Computed values

GaAlS3 (Cc, monoclinic), -0.75% biaxial strain in the (001) plane; r2SCAN; reciprocal of the direction-averaged inverse hole effective mass: 1.391 mₑ; energy difference ΔE with respect to the unstrained lattice: 0.713 meV per atom; ⟨σ∥⟩ (tension positive): -0.584 GPa
Sc2GaAlO6 (P-6m2); LDA; calculated energy gap: 3.1 eV
Pb2TiHfO6 (P4/mmm, tetragonal); PBEsol; reciprocal of the direction-averaged inverse hole effective mass: 0.424 mₑ
Bi2Te3 (dibismuth tritelluride), 2D slab, +1.5% biaxial strain in its plane; LDA; energy difference ΔE with respect to the unstrained lattice: 3.502 meV per atom; average in-plane stress (tensile positive): 1.105 N/m
CoBrCl, 2D slab; PBEsol; electron work function: 5.8 eV
Al3PAs2 (Imm2, orthorhombic); PBEsol+D3(BJ) (remark: without LO-TO splitting); maximum zone-center phonon frequency (no LO-TO splitting): 438 1/cm
ordered Ge0.5Sn0.5Se2, 2D slab, +3.2% biaxial strain in its plane; PBE; electron affinity (EA): 5.7 eV
GaSbN2 (P3m1, trigonal), at 0.5 GPa; B3LYP; calculated energy gap: 0.9 eV